Relaxed structures from a DFT study of an O vacancy near the interface of amorphous Al2O3 on SnO(001)

They can include metastable forms and reference structures, such as a clean host or a free molecule. Learned potentials proposed many of the starting structures, and made any amorphous part.

A periodic cell (Al50O122Sn48), relaxed in r2SCAN+rVV10:
220
Lattice="10.7281 0 0 0 10.7281 0 0 0 28.4067" pbc="T T T"
Sn 7.102 1.913 1.706
Sn 1.76 1.96 1.738
Sn 4.506 4.535 1.689
Sn 9.927 4.717 1.698
Sn 7.146 7.33 1.702
Sn 9.725 10.099 1.718
Sn 4.348 9.895 1.804
Sn 1.808 7.379 1.864
O 8.536 3.352 2.748
O 5.706 0.514 2.844
O 3.2 5.922 2.825
O 5.884 5.867 2.805
O 3.001 0.567 2.943
O 0.336 0.71 2.897
O 3.165 3.236 2.934
O 5.848 3.191 2.948
O 0.482 3.392 2.927
O 8.566 6.042 2.856
O 5.758 8.537 2.933
O 8.427 8.727 2.894
O 0.361 8.771 2.854
O 8.366 0.686 2.985
O 0.53 6.079 2.968
O 3.036 8.573 3.174
Sn 9.784 2.042 4.024
Sn 7.215 4.611 3.972
Sn 9.808 7.392 4.031
Sn 4.446 1.882 4.053
Sn 1.854 4.634 4.053
Sn 4.502 7.192 4.073
Sn 1.661 10.04 4.102
Sn 7.068 9.986 4.052
Sn 1.78 1.889 6.533
Sn 7.138 1.88 6.528
Sn 4.552 4.515 6.531
Sn 9.916 4.606 6.522
Sn 7.18 7.248 6.527
Sn 1.816 7.253 6.535
Sn 4.399 9.881 6.536
Sn 9.762 9.964 6.531
O 5.734 0.496 7.637
O 8.556 3.253 7.622
O 3.22 5.868 7.642
O 0.399 8.621 7.633
O 3.052 0.502 7.696
O 0.375 0.577 7.667
O 8.411 0.574 7.739
O 3.188 3.183 7.679
O 0.501 3.26 7.716
O 0.544 5.939 7.728
O 5.906 5.86 7.684
O 8.582 5.938 7.673
O 5.769 8.544 7.669
O 8.453 8.615 7.727
O 5.873 3.178 7.764
O 3.09 8.547 7.775
Sn 4.464 1.83 8.831
Sn 9.824 1.912 8.813
Sn 1.874 4.561 8.822
Sn 7.241 4.556 8.819
Sn 4.503 7.193 8.825
Sn 9.863 7.274 8.824
Sn 1.718 9.923 8.826
Sn 7.081 9.922 8.829
Sn 1.806 1.773 11.277
Sn 4.644 4.46 11.308
Sn 9.957 4.45 11.255
Sn 1.926 7.181 11.294
Sn 7.142 7.197 11.309
Sn 9.743 9.929 11.283
Sn 7.135 1.81 11.352
Sn 4.393 9.828 11.384
O 0.394 8.529 12.342
O 0.341 0.501 12.386
O 3.261 3.091 12.363
O 8.6 3.166 12.405
O 0.618 5.848 12.446
O 3.296 5.796 12.4
O 8.65 5.852 12.366
O 3.023 0.438 12.531
O 5.713 0.456 12.486
O 8.383 0.468 12.53
O 0.56 3.156 12.47
O 5.98 5.812 12.496
O 5.781 8.509 12.496
O 5.916 3.138 12.61
O 3.084 8.474 12.634
O 8.466 8.512 12.561
Sn 9.905 7.174 13.352
Sn 1.97 4.43 13.533
Sn 9.862 1.844 13.635
Sn 7.299 4.492 13.649
Sn 4.454 1.799 13.677
Sn 4.522 7.121 13.706
Sn 1.682 9.873 13.658
Sn 7.077 9.869 13.669
O 10.495 4.603 15.604
Al 10.418 6.563 15.869
O 1.527 6.296 16.041
O 3.101 8.846 16.402
Al 1.385 4.569 16.514
O 0.119 8.232 16.657
O 8.949 6.1 16.898
Al 1.901 7.755 16.931
O 2.615 3.555 17.071
Al 9.535 4.424 17.075
O 8.903 0.087 17.289
O 0.579 1.677 17.283
O 8.64 3.008 17.547
O 5.815 4.071 17.631
Al 9.881 9.332 17.62
Al 3.875 9.841 17.566
Al 2.199 2.058 17.81
O 3.401 0.757 17.886
Al 9.711 1.567 17.852
O 0.282 4.751 18.038
O 8.318 8.582 17.954
O 5.659 9.451 17.96
Al 7.345 10.255 18.156
Al 6.971 3.015 18.34
Al 8.361 6.886 18.36
O 4.366 6.729 18.452
O 1.734 7.139 18.634
O 6.715 1.27 18.66
O 6.757 6.674 18.881
Al 5.536 7.942 18.943
Al 5.737 5.18 18.973
O 3.057 9.364 19.086
O 10.705 9.473 19.2
Al 0.489 5.956 19.348
O 9.603 1.296 19.576
O 9.449 6.233 19.581
O 2.19 1.982 19.674
Al 3.227 6.199 19.652
Al 3.021 0.325 19.81
O 7.094 4.132 19.765
Al 1.579 8.622 19.91
O 7.681 10.163 19.955
O 1.88 5.055 20.191
Al 6.427 0.821 20.426
O 4.563 5.18 20.388
Al 9.524 10.123 20.433
O 4.576 0.634 20.631
O 5.687 8.42 20.68
Al 2.107 3.341 20.81
O 0.54 7.328 20.758
O 3 7.39 21.006
Al 9.997 2.081 21.051
O 1.885 10.033 21.077
O 8.922 8.512 21.322
O 6.28 2.335 21.378
Al 9.408 6.727 21.356
Al 7.259 3.932 21.532
Al 7.207 9.02 21.541
O 0.602 3.071 21.641
O 10.026 0.456 21.815
O 3.589 3.189 21.783
O 8.874 3.227 21.785
O 7.846 5.866 21.901
Al 4.462 7.954 21.886
Al 4.669 1.821 22.005
Al 1.491 6.452 22.03
O 6.824 10.699 22.095
Al 4.34 4.873 22.171
O 10.581 5.628 22.323
O 4.959 6.516 22.714
Al 2.096 9.501 22.732
O 2.623 5.29 22.85
Al 10.122 3.951 22.916
O 3.89 9.291 22.914
O 6.002 4.344 22.975
O 6.816 8.278 23.124
Al 6.699 6.388 23.153
O 1.529 7.858 23.199
Al 10.495 0.598 23.521
Al 7.453 0.61 23.583
O 1.373 10.679 23.795
Al 4.703 10.535 23.88
O 7.338 2.278 24.048
O 10.412 2.305 23.955
O 8.976 10.635 24.108
O 9.113 4.456 24.31
Al 5.9 3.36 24.595
Al 2.627 4.816 24.57
O 3.982 3.678 24.652
O 6.353 10.432 24.729
O 6.996 6.661 24.884
Al 1.484 7.437 24.907
Al 6.775 8.486 24.964
O 1.04 4.301 25.123
Al 3.704 1.96 25.248
O 3.662 0.043 25.309
Al 8.422 2.996 25.353
O 2.901 6.388 25.376
O 10.686 6.752 25.44
Al 0.454 2.554 25.584
Al 10.074 5.065 25.678
O 5.099 8.459 25.682
O 1.544 8.926 25.719
Al 1.732 0.024 25.751
O 2.067 1.891 25.766
O 5.345 2.05 25.803
O 7.011 4.015 25.829
Al 9.117 10.575 25.905
O 10.717 0.569 25.964
O 8.417 8.876 26.024
O 8.035 1.175 26.35
Al 6.335 0.743 26.389
O 9.837 3.358 26.438
Al 7.048 5.678 26.354
Al 4.298 7.023 26.403
Al 9.586 7.59 26.64
O 8.765 6.005 26.811
Al 4.095 9.688 26.891
O 5.504 6.002 27.06
O 3.373 8.066 27.487
Al 1.669 8.724 27.541
O 2.4 10.365 27.471
O 5.496 10.513 27.506
O 10.714 8.263 27.78

A periodic cell (Al50O122Sn48, charge +2), relaxed in r2SCAN+rVV10:
220
Lattice="10.7281 0 0 0 10.7281 0 0 0 28.4067" pbc="T T T"
Sn 7.08 1.914 1.745
Sn 4.481 4.566 1.726
Sn 9.892 4.678 1.681
Sn 7.117 7.325 1.73
Sn 9.699 10.075 1.741
Sn 1.741 1.973 1.779
Sn 1.778 7.39 1.87
Sn 4.319 9.935 2.113
O 8.506 3.315 2.754
O 3.167 5.964 2.848
O 8.537 6.005 2.829
O 0.32 0.687 2.909
O 0.452 3.371 2.932
O 5.855 5.901 2.865
O 0.501 6.059 2.917
O 0.338 8.742 2.875
O 8.392 8.69 2.92
O 5.678 0.534 2.961
O 2.989 0.582 3.034
O 8.348 0.651 2.996
O 5.822 3.218 2.961
O 3.142 3.27 2.952
O 5.699 8.576 2.968
O 3.024 8.626 3.173
Sn 9.761 2.03 4.049
Sn 7.208 4.61 4.002
Sn 9.781 7.344 4.04
Sn 4.43 1.975 4.144
Sn 1.803 4.65 4.07
Sn 4.479 7.167 4.131
Sn 7.105 9.982 4.132
Sn 1.576 10.047 4.164
Sn 9.88 4.583 6.535
Sn 1.783 7.249 6.549
Sn 7.147 7.236 6.549
Sn 1.75 1.883 6.556
Sn 7.109 1.867 6.552
Sn 4.518 4.523 6.557
Sn 4.372 9.888 6.561
Sn 9.731 9.941 6.558
O 8.521 3.226 7.63
O 0.369 8.6 7.646
O 3.025 0.507 7.707
O 5.71 0.498 7.655
O 8.387 0.547 7.739
O 0.348 0.557 7.666
O 0.467 3.24 7.72
O 3.155 3.19 7.679
O 0.506 5.92 7.715
O 3.181 5.875 7.651
O 5.869 5.861 7.698
O 8.545 5.914 7.67
O 5.738 8.545 7.669
O 8.423 8.59 7.735
O 5.837 3.181 7.754
O 3.063 8.554 7.766
Sn 4.434 1.835 8.846
Sn 9.795 1.89 8.826
Sn 7.207 4.543 8.83
Sn 1.834 4.556 8.831
Sn 4.468 7.198 8.839
Sn 9.831 7.247 8.835
Sn 1.691 9.914 8.841
Sn 7.053 9.908 8.847
Sn 9.908 4.427 11.242
Sn 1.771 1.75 11.255
Sn 7.106 1.786 11.344
Sn 4.601 4.449 11.282
Sn 1.885 7.169 11.28
Sn 7.107 7.185 11.301
Sn 9.713 9.903 11.283
Sn 4.37 9.814 11.373
O 3.221 3.077 12.336
O 0.364 8.505 12.348
O 0.321 0.474 12.374
O 0.515 3.13 12.437
O 8.557 3.146 12.411
O 0.566 5.823 12.414
O 3.247 5.781 12.38
O 8.597 5.824 12.366
O 3.001 0.427 12.512
O 5.692 0.442 12.479
O 8.363 0.446 12.525
O 5.932 5.797 12.469
O 5.753 8.495 12.489
O 5.873 3.125 12.572
O 3.057 8.463 12.611
O 8.437 8.487 12.559
Sn 9.868 7.144 13.341
Sn 1.926 4.406 13.493
Sn 4.419 1.786 13.647
Sn 9.834 1.821 13.623
Sn 7.249 4.474 13.62
Sn 1.657 9.861 13.637
Sn 4.485 7.102 13.68
Sn 7.05 9.852 13.666
O 10.463 4.544 15.63
Al 10.399 6.508 15.844
O 1.517 6.247 15.993
O 3.124 8.792 16.356
Al 1.381 4.523 16.451
O 0.15 8.185 16.623
O 2.684 3.559 16.942
O 8.947 6.059 16.903
Al 1.914 7.706 16.854
Al 9.551 4.398 17.139
O 9.008 0.076 17.236
O 0.568 1.853 17.386
Al 3.919 9.815 17.465
Al 9.961 9.323 17.573
Al 2.243 2.114 17.748
O 8.587 3.029 17.658
O 3.269 0.671 17.817
O 5.697 9.445 17.848
Al 9.686 1.583 17.853
O 8.395 8.583 17.886
O 0.335 4.758 18.042
Al 7.417 10.201 18.057
Al 8.38 6.898 18.334
O 4.407 6.622 18.398
O 6.837 1.154 18.545
O 5.288 3.531 18.649
O 1.803 7.167 18.6
Al 7.047 2.915 18.744
O 6.732 6.773 18.744
Al 5.468 7.998 18.884
Al 5.751 5.287 19.068
O 3.285 9.276 19.072
O 0.081 9.501 19.153
Al 0.542 6.001 19.298
O 9.524 6.335 19.547
O 9.609 1.279 19.583
O 2.563 2.169 19.613
O 7.361 4.506 19.579
Al 3.266 6.248 19.65
Al 3.131 0.279 19.72
Al 1.673 8.638 19.854
O 7.746 10.089 19.896
Al 4.706 2.616 20.129
O 1.939 5.116 20.181
O 4.722 0.812 20.277
Al 6.538 0.74 20.366
Al 9.597 10.132 20.386
O 4.696 5.419 20.504
O 5.727 8.428 20.647
O 6.526 2.522 20.707
O 0.619 7.381 20.737
Al 2.17 3.438 20.831
Al 10.051 2.072 21.044
O 3.053 7.435 21
O 2.026 10.097 20.983
Al 9.529 6.808 21.315
O 9.019 8.562 21.317
Al 7.444 4.139 21.372
O 3.811 3.305 21.515
Al 7.279 9.044 21.468
O 0.694 3.034 21.622
O 8.967 3.299 21.702
O 10.093 0.451 21.79
O 7.948 5.935 21.835
Al 4.537 7.941 21.879
O 6.87 0.037 22.008
Al 1.573 6.489 21.995
Al 4.443 4.907 22.21
O 10.671 5.65 22.278
Al 2.185 9.562 22.667
O 6.136 4.353 22.85
O 2.686 5.279 22.808
O 5.029 6.551 22.815
Al 10.206 3.979 22.879
O 3.966 9.299 22.904
Al 6.8 6.404 23.104
O 6.938 8.3 23.06
O 1.611 7.899 23.161
Al 7.438 0.56 23.546
Al 10.508 0.574 23.507
O 1.385 10.669 23.745
O 7.354 2.247 23.935
O 10.412 2.295 23.927
O 8.978 10.609 24.071
O 9.161 4.468 24.24
Al 5.966 3.356 24.463
O 4.01 3.63 24.495
Al 2.671 4.827 24.533
Al 4.691 9.744 24.454
O 6.385 10.384 24.716
O 7.223 6.639 24.803
Al 1.531 7.46 24.858
Al 7.013 8.428 24.879
O 1.077 4.292 25.042
O 3.612 0.219 25.059
Al 8.473 2.99 25.239
Al 3.712 1.999 25.304
O 5.196 8.317 25.325
O 2.938 6.399 25.371
O 0.01 6.76 25.38
Al 0.48 2.546 25.557
Al 10.117 5.062 25.624
Al 1.821 0.037 25.713
O 5.395 2.054 25.681
O 7.05 4.011 25.719
O 1.703 8.931 25.703
O 0.043 0.542 25.895
O 2.091 1.938 25.875
Al 9.158 10.578 25.869
O 8.493 8.859 25.991
Al 6.354 0.738 26.303
O 8.055 1.166 26.285
Al 7.129 5.663 26.279
Al 4.354 7.106 26.347
O 9.857 3.357 26.371
Al 9.644 7.56 26.605
O 8.837 5.976 26.781
O 5.597 6.095 26.943
O 5.488 10.507 27.395
O 3.502 8.134 27.53
Al 1.704 8.697 27.501
O 2.349 10.396 27.563
O 0.039 8.244 27.722
Al 4.014 9.836 27.901

A periodic cell (Al50O122Sn48, charge +2), relaxed in r2SCAN+rVV10:
220
Lattice="10.7281 0 0 0 10.7281 0 0 0 28.4067" pbc="T T T"
Sn 4.483 4.567 1.748
Sn 9.899 4.686 1.706
Sn 7.085 1.916 1.767
Sn 1.747 1.976 1.809
Sn 7.107 7.329 1.751
Sn 9.69 10.079 1.77
Sn 1.76 7.396 1.9
Sn 4.302 9.939 2.142
O 8.517 3.319 2.773
O 8.533 6.01 2.845
O 0.319 0.692 2.933
O 5.851 5.902 2.892
O 3.161 5.971 2.86
O 0.319 8.748 2.911
O 8.374 8.694 2.945
O 5.674 0.534 2.977
O 8.346 0.657 3.028
O 5.834 3.219 2.985
O 3.154 3.275 2.981
O 0.464 3.376 2.956
O 0.494 6.063 2.956
O 5.681 8.578 2.989
O 2.986 0.589 3.075
O 3.004 8.63 3.202
Sn 7.212 4.614 4.022
Sn 9.766 2.037 4.073
Sn 1.808 4.655 4.096
Sn 9.766 7.347 4.069
Sn 4.438 1.98 4.171
Sn 4.47 7.168 4.153
Sn 7.095 9.987 4.156
Sn 1.566 10.052 4.196
Sn 1.764 1.888 6.579
Sn 7.122 1.873 6.575
Sn 4.534 4.527 6.581
Sn 9.896 4.591 6.558
Sn 7.15 7.242 6.572
Sn 1.787 7.253 6.573
Sn 4.375 9.891 6.584
Sn 9.733 9.949 6.582
O 3.033 0.51 7.735
O 5.718 0.501 7.673
O 0.356 0.564 7.686
O 0.487 3.247 7.744
O 3.175 3.192 7.702
O 8.54 3.234 7.651
O 0.517 5.926 7.746
O 3.193 5.878 7.668
O 5.881 5.865 7.727
O 8.557 5.923 7.687
O 5.738 8.55 7.694
O 0.369 8.608 7.668
O 8.395 0.555 7.769
O 5.857 3.185 7.781
O 3.062 8.556 7.791
O 8.422 8.597 7.757
Sn 9.809 1.898 8.849
Sn 4.449 1.838 8.87
Sn 7.225 4.55 8.854
Sn 1.852 4.56 8.855
Sn 4.474 7.201 8.862
Sn 9.836 7.255 8.857
Sn 1.695 9.919 8.863
Sn 7.056 9.914 8.87
Sn 1.8 1.756 11.28
Sn 4.639 4.449 11.317
Sn 9.94 4.435 11.265
Sn 1.909 7.169 11.296
Sn 7.119 7.189 11.324
Sn 9.724 9.922 11.294
Sn 7.13 1.799 11.378
Sn 4.386 9.819 11.398
O 0.376 8.519 12.342
O 0.336 0.486 12.387
O 3.258 3.076 12.366
O 8.596 3.154 12.435
O 0.599 5.832 12.444
O 3.276 5.781 12.399
O 8.626 5.839 12.372
O 3.016 0.427 12.54
O 5.71 0.446 12.503
O 0.555 3.14 12.464
O 5.96 5.802 12.51
O 5.764 8.5 12.515
O 8.382 0.459 12.559
O 5.908 3.129 12.623
O 3.066 8.46 12.632
O 8.446 8.502 12.57
Sn 9.887 7.163 13.343
Sn 1.962 4.412 13.515
Sn 9.864 1.829 13.644
Sn 4.445 1.786 13.684
Sn 7.286 4.485 13.661
Sn 4.502 7.106 13.71
Sn 1.667 9.86 13.65
Sn 7.066 9.857 13.689
O 10.52 4.579 15.59
Al 10.434 6.542 15.834
O 1.551 6.284 15.987
Al 1.433 4.559 16.441
O 3.134 8.812 16.379
O 0.159 8.205 16.646
O 8.976 6.077 16.883
Al 1.923 7.725 16.885
O 2.7 3.591 17.009
Al 9.591 4.415 17.075
O 9.001 0.091 17.269
O 0.676 1.762 17.539
O 8.689 2.997 17.527
Al 3.928 9.804 17.512
Al 9.944 9.326 17.592
Al 2.335 2.145 17.835
O 5.662 3.875 17.793
O 3.326 0.676 17.932
Al 9.756 1.57 17.884
O 8.376 8.59 17.909
O 5.698 9.443 17.904
O 0.347 4.757 18.015
Al 7.405 10.239 18.106
Al 7.042 2.998 18.345
Al 8.388 6.895 18.321
O 4.431 6.621 18.506
O 6.809 1.24 18.611
O 1.791 7.113 18.609
O 6.77 6.719 18.818
Al 5.771 5.202 18.919
Al 5.521 7.962 18.925
O 3.227 9.231 19.078
O 0.051 9.471 19.179
Al 0.51 5.971 19.307
O 9.491 6.275 19.547
O 9.571 1.258 19.599
O 7.298 4.291 19.616
O 2.725 2.265 19.732
Al 3.249 6.127 19.662
Al 3.127 0.182 19.767
Al 1.638 8.581 19.862
O 7.708 10.119 19.919
O 1.859 5.089 20.248
O 4.672 0.686 20.43
Al 6.509 0.818 20.407
O 4.572 4.953 20.378
Al 9.56 10.099 20.406
Al 4.486 2.461 20.602
O 0.578 7.35 20.744
O 5.699 8.44 20.662
O 6.217 2.528 20.978
Al 2.074 3.45 20.957
O 3.048 7.339 20.996
O 1.993 10.048 21.002
Al 9.939 2.034 21.076
Al 9.444 6.748 21.315
O 8.955 8.516 21.303
Al 7.309 4.04 21.389
Al 7.237 9.057 21.492
O 0.559 3.023 21.61
O 10.047 0.412 21.815
O 8.826 3.201 21.782
O 7.87 5.862 21.83
O 3.578 3.198 21.906
Al 4.485 7.965 21.864
O 6.876 0.055 22.031
Al 1.505 6.463 22.015
Al 4.361 4.861 22.248
O 10.589 5.618 22.295
O 4.995 6.517 22.666
Al 2.12 9.549 22.698
Al 10.079 3.949 22.902
O 2.62 5.303 22.879
O 3.904 9.285 22.923
O 6.038 4.358 22.954
Al 6.737 6.354 23.1
O 6.879 8.275 23.065
O 1.549 7.888 23.169
Al 10.455 0.572 23.536
Al 7.379 0.578 23.588
O 1.33 10.662 23.768
O 10.392 2.296 23.944
O 7.275 2.251 24.02
O 8.918 10.623 24.101
O 9.085 4.447 24.291
Al 4.625 9.743 24.477
Al 5.883 3.363 24.556
O 3.948 3.657 24.645
Al 2.605 4.829 24.605
O 6.321 10.374 24.733
O 7.134 6.611 24.808
Al 1.47 7.457 24.873
Al 6.946 8.404 24.879
O 3.551 0.219 25.086
O 1.018 4.294 25.13
Al 8.385 2.984 25.323
O 5.127 8.301 25.323
Al 3.647 2 25.376
O 2.877 6.412 25.411
O 10.675 6.756 25.389
Al 0.418 2.542 25.593
Al 1.759 0.031 25.741
Al 10.06 5.051 25.659
O 1.647 8.926 25.722
O 5.33 2.034 25.753
O 6.976 4.006 25.81
O 10.707 0.527 25.915
O 2.021 1.921 25.925
Al 9.095 10.564 25.894
O 8.428 8.842 25.994
Al 6.293 0.709 26.338
O 7.993 1.141 26.338
Al 7.067 5.672 26.314
O 9.79 3.339 26.415
Al 4.295 7.113 26.38
Al 9.587 7.556 26.616
O 8.779 5.977 26.801
O 5.549 6.127 26.991
O 5.434 10.463 27.419
Al 1.643 8.69 27.521
O 3.439 8.131 27.562
O 2.286 10.387 27.593
O 10.706 8.238 27.737
Al 3.95 9.828 27.939

A periodic cell (Al50O122Sn48, charge +1, net moment 1 μB), relaxed in r2SCAN+rVV10:
220
Lattice="10.7281 0 0 0 10.7281 0 0 0 28.4067" pbc="T T T"
Sn 9.794 4.729 1.738
Sn 1.659 2.034 1.826
Sn 7 1.96 1.8
Sn 4.393 4.615 1.78
Sn 7.049 7.362 1.79
Sn 9.638 10.128 1.795
Sn 1.71 7.456 1.919
Sn 4.268 9.983 2.162
O 8.409 3.357 2.808
O 5.771 5.94 2.909
O 3.082 6.025 2.886
O 8.453 6.047 2.9
O 0.419 6.122 2.936
O 0.286 8.803 2.92
O 2.926 0.634 3.046
O 5.619 0.577 3.012
O 0.253 0.747 2.959
O 8.286 0.691 3.027
O 3.047 3.326 3.001
O 5.725 3.258 2.997
O 0.358 3.431 2.97
O 5.644 8.616 3.011
O 8.337 8.734 2.958
O 2.968 8.681 3.206
Sn 9.681 2.081 4.11
Sn 1.709 4.71 4.123
Sn 7.112 4.652 4.071
Sn 9.713 7.398 4.101
Sn 4.343 2.026 4.202
Sn 4.402 7.219 4.191
Sn 7.046 10.028 4.192
Sn 1.516 10.111 4.219
Sn 9.851 4.588 6.548
Sn 1.726 1.894 6.562
Sn 7.085 1.866 6.56
Sn 4.487 4.524 6.57
Sn 7.127 7.229 6.562
Sn 1.762 7.254 6.561
Sn 4.36 9.886 6.567
Sn 9.717 9.946 6.565
O 8.488 3.227 7.645
O 3.006 0.512 7.709
O 5.691 0.493 7.676
O 0.329 0.568 7.683
O 0.436 3.249 7.734
O 3.124 3.195 7.7
O 0.476 5.93 7.728
O 3.152 5.879 7.67
O 5.839 5.856 7.712
O 8.515 5.913 7.697
O 5.725 8.54 7.686
O 0.355 8.611 7.663
O 8.408 8.591 7.738
O 8.369 0.547 7.75
O 5.806 3.177 7.763
O 3.049 8.559 7.78
Sn 9.768 1.894 8.844
Sn 4.406 1.834 8.863
Sn 7.174 4.539 8.852
Sn 1.801 4.562 8.854
Sn 4.445 7.2 8.858
Sn 9.807 7.256 8.854
Sn 1.674 9.924 8.854
Sn 7.036 9.907 8.862
Sn 1.801 1.716 11.23
Sn 9.926 4.386 11.222
Sn 9.755 9.866 11.246
Sn 7.139 1.741 11.311
Sn 4.614 4.399 11.26
Sn 1.906 7.119 11.252
Sn 7.131 7.129 11.27
Sn 4.41 9.768 11.331
O 0.392 8.47 12.34
O 0.359 0.438 12.364
O 3.235 3.038 12.352
O 0.534 3.096 12.431
O 8.575 3.104 12.405
O 3.256 5.732 12.379
O 0.582 5.788 12.42
O 8.61 5.781 12.37
O 3.041 0.385 12.483
O 5.73 0.391 12.463
O 8.402 0.405 12.507
O 5.942 5.75 12.459
O 5.784 8.446 12.47
O 8.465 8.448 12.529
O 5.891 3.073 12.552
O 3.088 8.418 12.577
Sn 9.886 7.112 13.323
Sn 1.939 4.367 13.484
Sn 4.451 1.73 13.625
Sn 9.857 1.774 13.602
Sn 7.261 4.425 13.603
Sn 1.694 9.82 13.603
Sn 7.085 9.805 13.636
Sn 4.509 7.062 13.651
O 10.457 4.528 15.636
Al 10.391 6.495 15.833
O 1.509 6.237 16.001
Al 1.387 4.507 16.422
O 3.124 8.774 16.387
O 0.143 8.174 16.639
O 8.946 6.046 16.913
Al 1.904 7.694 16.861
O 2.678 3.549 16.963
Al 9.554 4.386 17.144
O 9.002 0.067 17.261
O 0.572 1.819 17.423
Al 3.917 9.802 17.484
Al 9.958 9.313 17.586
O 8.589 3.02 17.682
O 3.273 0.66 17.843
Al 2.244 2.103 17.765
Al 9.685 1.571 17.875
O 8.393 8.572 17.907
O 5.695 9.435 17.871
O 0.336 4.739 18.048
Al 7.414 10.19 18.074
Al 8.381 6.885 18.342
O 4.409 6.609 18.42
O 6.833 1.144 18.566
O 1.801 7.155 18.615
O 5.285 3.519 18.668
Al 7.045 2.905 18.759
O 6.733 6.759 18.762
Al 5.47 7.985 18.901
Al 5.748 5.276 19.087
O 3.283 9.265 19.096
O 0.076 9.489 19.171
Al 0.54 5.981 19.3
O 9.601 1.266 19.607
O 2.574 2.163 19.634
O 7.355 4.493 19.6
O 9.524 6.321 19.56
Al 3.131 0.265 19.74
Al 3.261 6.238 19.665
Al 1.667 8.626 19.868
O 7.741 10.077 19.915
Al 4.697 2.603 20.146
O 1.935 5.104 20.197
O 4.72 0.798 20.301
Al 6.536 0.729 20.386
Al 9.592 10.12 20.404
O 4.69 5.405 20.522
O 6.52 2.511 20.729
O 5.723 8.414 20.665
Al 2.168 3.429 20.85
O 0.616 7.37 20.754
O 3.049 7.422 21.02
O 2.021 10.085 21.002
Al 10.047 2.057 21.068
Al 9.527 6.794 21.326
O 9.015 8.547 21.333
Al 7.439 4.125 21.391
O 3.808 3.293 21.538
Al 7.275 9.032 21.486
O 0.692 3.021 21.638
O 8.964 3.287 21.721
O 10.087 0.436 21.813
O 7.944 5.923 21.851
Al 4.532 7.932 21.898
O 6.868 0.024 22.026
Al 1.567 6.479 22.013
Al 4.437 4.896 22.228
O 10.667 5.637 22.294
Al 2.177 9.548 22.687
O 2.681 5.267 22.825
O 5.024 6.539 22.83
Al 10.202 3.967 22.9
O 6.13 4.342 22.868
O 3.959 9.287 22.924
Al 6.795 6.39 23.12
O 6.931 8.286 23.076
O 1.605 7.885 23.184
Al 10.5 0.557 23.534
Al 7.427 0.546 23.569
O 1.376 10.651 23.763
O 10.405 2.282 23.94
O 7.344 2.235 23.95
O 8.967 10.595 24.092
O 9.15 4.455 24.254
Al 5.956 3.343 24.482
O 4.001 3.62 24.515
Al 4.675 9.734 24.481
Al 2.663 4.819 24.553
O 6.371 10.371 24.733
O 7.211 6.625 24.819
Al 1.521 7.452 24.885
Al 6.995 8.414 24.897
O 1.064 4.281 25.049
O 3.598 0.216 25.068
Al 3.702 1.99 25.326
Al 8.462 2.975 25.257
O 5.181 8.3 25.339
O 2.925 6.387 25.394
O 10.725 6.748 25.393
Al 0.47 2.533 25.574
Al 10.103 5.051 25.64
Al 1.815 0.022 25.746
O 5.386 2.042 25.698
O 7.041 3.999 25.734
O 1.704 8.918 25.732
O 0.032 0.532 25.902
O 2.081 1.93 25.895
Al 9.147 10.561 25.893
O 8.471 8.846 26.001
Al 6.341 0.726 26.329
O 8.043 1.153 26.298
Al 7.115 5.65 26.298
O 9.848 3.345 26.384
Al 4.339 7.101 26.378
Al 9.625 7.549 26.617
O 8.825 5.963 26.788
O 5.58 6.077 26.95
O 5.465 10.483 27.397
Al 1.688 8.689 27.548
O 3.493 8.127 27.561
O 2.338 10.391 27.58
O 0.01 8.261 27.715
Al 3.999 9.83 27.953
